Computed values

According to PET-OMat-S+D3(BJ) (machine-learned potential), Ag2CdSiSeTe3 (Cm) has a B_0 of 30 GPa.
According to B1WC, a tungsten dopant on a germanium site (WGe) (site 1 of 2) in GeSe2 (Fdd2) (1 out of 12) (remark: doubtful) has a calculated largest E_g near the Fermi energy of 1.234 eV. When undoped GeSe2 (amorphous) is measured, the optical gap is 2.2 eV (optical absorption).
At the PBEsol level, neutral indium on the platinum site (InPt) (next to 4 In and 8 Pt) in InPt6W (P4/mmm) (calculated in a cell of 32 atoms) shows an average DOS within approximately ±0.4 eV of the Fermi level of 0.661 states/eV per atom.
According to rev-vdW-DF2, the (110) facet of orthorhombic PdSi (4.4 Å slab) has a calculated energy band gap of 0.0 eV. When bulk PdSi (B31, Pnma) is measured, the band gap is 0 eV (a metal, no gap).
At the HSE06 level, the (0001) facet of Au2Cu3 (R-3m) (14.3 Å slab) shows a calculated energy band gap of 0.0 eV.
At the r2SCAN level, the (10-10) surface of TaWCo4 (P-3m1) (4.0 Å film) (remark: doubtful: it includes the strain energy of another functional's geometry) shows a surface energy of 2.9 J/m².
According to PET-OMat-S (machine-learned potential), Cu4FePt3 (P-1) has an atomic volume of 14 Å³/atom.
According to HSE06, the (11-20) facet of ordered In0.8Ga0.2As (R3m) (4.2 Å slab) has a calculated min. direct gap of 2.316 eV. Experimentally, In0.8Ga0.2As (alloy, F-43m) has a band gap of 0.51 eV (film, 300 K, direct; epitaxial single crystal on (100) GaAs, n = 1e17-1e18 cm-3, electroreflectance).
According to HSE06, a neutral palladium vacancy (VPd) in ordered TiPdNiIn0.5Al0.5 (P-4m2) (relative to the pure elements, supercell of 32 atoms) (remark: doubtful: it includes the strain energy of another functional's geometry) has a formation energy of 1.9 eV.
At the PBEsol+D3 level, a tellurium dopant on a bismuth site (TeBi) in BiMgRb (P4/nmm) (1 out of 8) shows a calculated largest E_g near the Fermi energy of 0.392 eV and a calculated HOMO-LUMO gap of 0.000 eV.
According to PBEsol, Y8GaP3Se4 (R-3m) has an average DOS within approximately ±0.4 eV of the Fermi level of 0.307 states/eV per atom.
At the HSE06 level, a zinc dopant on a gallium site (ZnGa) in Ga2In9Mg (P4/mmm) (1 out of 4) (remark: doubtful: it includes the strain energy of another functional's geometry) shows a ΔE_sub of 0.2 eV.
At the HSE06 level, B2Ba2O6Sr (C2/m) shows a calculated largest E_g near the Fermi energy of 5.345 eV and a calculated HOMO-LUMO gap of 5.345 eV.
According to r2SCAN, a neutral Ca-on-Ni antisite in CaPdNi3B (P6/mmm) (36-atom cell) has a mean radial displacement of the defect's first coordination shell (positive outward) of 0.151 Å and a largest displacement magnitude among host-lattice atoms of 0.286 Å.
According to PET-OMat-S (machine-learned potential), the (11-20) surface of InBiSe2 (R3m) (4.2 Å film) has a surface energy of 0.2 J/m².
According to SCAN, KO2RbSSn2 (C2/m) (remark: doubtful: it includes the strain energy of another functional's geometry) has a formation enthalpy of -1.3 eV per atom.